DFT results

- Cu at the Σ5 (001) twist grain boundary in fcc Rh, most stable site, one solute atom per 0.72 nm²: r2SCAN nearest Rh neighbor distance of the Cu solute 2.45 angstrom, Bader charge on the Cu solute atom 0.21 e, V_Vor(Cu solute) 14.3 Å³